Calculated properties

We ran derived from displacements and Berry phases for the dielectric response (r²SCAN+U) on Ca<sub>5</sub>CuO<sub>6</sub> in C2/m and found that its ω<sub>min</sub> of the polar optical modes is 74 cm^-1.